Ga randomly substituted for Mo in Mo (space group Im-3m) (defect-to-lattice-site ratio 12.0:100, frozen ions, orientationally averaged) was studied in PBEsol + Kubo-Greenwood, where its residual resistivity ρ0 equals 81.2 uOhm cm and its specific residual resistivity of the defects ρ0/c equals 6.8 μΩ cm per % of sites.